Calculated properties

* MoSe3TeW (space group P3m1, trigonal), neutral tungsten on the tellurium site (next to 3 Mo), 36-atom cell: DFT (PBE) (remark: doubtful: the moment doesn't fit the electron count, so bands are partly filled on this k-mesh) net spin moment of the cell 1.25 μB, largest spin moment on one atom 0.745 μB
* Ge2MgO6Zn (space group R3, rhombohedral), gallium on the germanium site (site 2 of 2), 25% Ga: DFT (PBE) net spin moment of the cell 0.998 μB, largest spin moment on one atom 0.138 μB
* Ge2N8Si3Zr (space group Pm, monoclinic), neutral nitrogen vacancy (site 8 of 8), 42-atom cell: DFT (PBEsol) (remark: doubtful: the moment doesn't fit the electron count, so bands are partly filled on this k-mesh) net spin moment of the cell 0.667 μB, largest spin moment on one atom 0.070 μB
* wurtzite AlAs (space group P6_3mc, hexagonal), neutral arsenic vacancy, 48-atom cell: PBE+D3 net spin moment of the cell 0.994 μB, largest spin moment on one atom 0.528 μB
* GeSSe (space group Cc, monoclinic), antimony on the selenium site, 12.5% Sb: DFT (PBEsol) (remark: doubtful) net spin moment of the cell 1 μB, largest spin moment on one atom 0.254 μB
* ordered Sc0.75Ga0.25N (space group R-3m, rhombohedral), mercury on the gallium site, 1 in 4: DFT (r2SCAN) net spin moment of the cell 0.946 μB, largest spin moment on one atom 0.102 μB
* H4Li2Pt (space group I4/mmm, tetragonal), neutral hydrogen vacancy, 28-atom cell: DFT (PBE) net spin moment of the cell 1 μB, largest spin moment on one atom 0.269 μB
* WMoO6 (space group P4cc), Nb substituting for W, 1 in 4: DFT (PBEsol) (remark: doubtful) net spin moment of the cell 0.004 μB, largest spin moment on one atom 0.000 μB